Computed values

Task: estimate the HSE06 result for the point defect Fe_Hf in m-HfO2 (charge -1, spin 5/2, about C1 symmetry, nucleus: Fe with 6 O at 1.96 to 2.30 Å, part of the defect and with the most spin).
Answer: net spin on the atom (in its Voronoi cell) 4.311 electrons, net s spin on the atom (in its PAW sphere) 0.013 electrons, net p spin on the atom (in its PAW sphere) 0.023 electrons and net d spin on the atom (in its PAW sphere) 4.223 electrons

Task: estimate the DD-PBE0 on HSE06 geometries result for the point defect Ru_i in diamond cubic Si (No. 227) (charge 0, spin 1, about Td symmetry, nucleus: Si with 4 Si at 2.35 to 2.36 Å, 4.73 Å from the atom with the most spin, mean of 4 alike).
Answer: net spin on the atom (in its Voronoi cell) -0.002 electrons

Q: What does HSE06 give for a V_C-B_C pair in 4H-SiC (No. 186) (4H polytype, charge 0, spin 1/2, on the quasi-cubic site of C and the quasi-cubic site of C, about C1 symmetry, nucleus: Si with 3 C at 1.86 to 1.92 Å, 3.01 Å from the atom with the most spin)?
A: The net spin on the atom (in its Voronoi cell) is 0.100 electrons, the net s spin on the atom (in its PAW sphere) is 0.006 electrons, the net p spin on the atom (in its PAW sphere) is 0.024 electrons and the net d spin on the atom (in its PAW sphere) is 0.008 electrons.

Task: estimate the PBEsol on HSE06 geometries result for a N_O-Ge_Si pair in alpha-quartz SiO2 (charge 0, spin 1/2, about C1 symmetry, nucleus: Si with 3 O at 1.60 to 1.61 Å and 1 N at 1.71 Å, 1.71 Å from the atom with the most spin).
Answer: net spin on the atom (in its Voronoi cell) 0.008 electrons

Q: What does DD-PBE0 on HSE06 geometries give for the point defect P_Si in β-Si3N4 (No. 176) (charge -2, spin 1/2, about C1 symmetry, nucleus: Si with 4 N at 1.72 to 1.75 Å, 2.59 Å from the atom with the most spin) (remark: this charge is never the stable one)?
A: The net spin on the atom (in its Voronoi cell) is 0.042 electrons.